| formula | case | functional | remark | result |
|---|---|---|---|---|
| substrate-free HfO₂ film with a thickness of 6 cation layers, cut parallel to the (100) plane of the polar Pca21 crystal | polar axis [001], HF-covered surfaces (1 HF/25 Å² each) | HSE06 on r²SCAN+rVV10 geometries | not checked against measurements; the bare film is only metastable | ΔE per adsorbed HF with respect to the clean film (negative when adsorption is favored) -2.217 eV |
| unsupported 6-cation-layer ZrO₂ (100) slab cleaved from the antipolar Pbca phase | orientation given for a 10.1 × 5.3 × 5.1 Å bulk cell, top and bottom each with 2 × (O exchanged for 2 F) per 27 Å² | one-shot HSE06 on r²SCAN+rVV10 orbitals and geometries | not checked against measurements; the bare film is only metastable | total-energy change per oxygen atom of the bare film replaced by 2 F, with uptake of HF and release of H₂O (exothermic if negative) -2.324 eV; ionisation energy minus that of the adsorbate-free film (taken from the bulk valence band edge, mean of both sides) 0.32 eV |
| a free-standing (011) film of 8 cation layers cut from polar orthorhombic (Pca21) Hf0.5Zr0.5O2 | polar axis c, Hf and Zr in alternate planes, with 1 × (3 O replaced by 2 N) on each face per 37 Å² cell | r²SCAN+rVV10 | not checked against measurements; includes the effect of the field from its faces' net charge; the bare film is only metastable | E_sub per 2 N replacing 3 O (bare film reference, NH₃ source, H₂O by-product, negative if favorable) 4.236 eV |